First-principles data

Q: What does rSCAN give for the (10-10) surface of CuAl3 in P-3m1 (9.7 Å film)?
A: The calculated bandgap energy is 0.00 eV.

Q: What does PBE+D3(BJ) give for a (11-20)-oriented surface of wurtzite tin monocarbide (7.1 Å thick hydrogen-passivated film)?
A: The calculated bandgap energy is 2.75 eV.

Q: What does HSE06@PBE give for ordered Cd₀.₇₅Zn₀.₂₅Se₀.₇₅S₀.₂₅ in Pm?
A: The calculated bandgap energy is 1.48 eV.

Q: What does PBE+D3(BJ) give for the (001) surface of InGaBi2 in P-4m2 (19.1 Å film)?
A: The calculated bandgap energy is 0.00 eV.

Task: estimate the GGA-PBEsol result for a (010)-oriented surface of CrB-type zirconium monosilicide (9.9 Å thin film).
Answer: calculated bandgap energy 0.00 eV
Experiment gives bulk ZrSi (B27, Pnma) a band gap of 0 eV (metallic, no gap).

Q: What does AM05 give for Ba₂HfO₅SZr in Imma?
A: The calculated bandgap energy is 2.41 eV.

Q: What does DFT-LDA give for ordered Nb₀.₅Ta₀.₅Mo in Fm-3m?
A: The calculated bandgap energy is 0.00 eV.

Q: What does GGA-PBEsol give for monoclinic zinc tungsten oxide?
A: The calculated bandgap energy is 2.75 eV.